BaW₂Se₆ (C2/m) by HSE06 => calculated minimum direct band gap 1.038 eV
Li₂NaTaS₄ (P4̄2m), (001) in-plane biaxial strain of +3% by evGW@r2SCAN => calculated minimum direct band gap 6.780 eV
orthorhombic CsPbBr3 (Pnma), +1.6% uniaxial strain along [010] by DD-r2SCANH => calculated minimum direct band gap 4.867 eV
KPtO₆I (P312), under biaxial strain of +1.5% in the (112̄0) plane, other dimensions fixed by SCAN+rVV10 => calculated minimum direct band gap 2.527 eV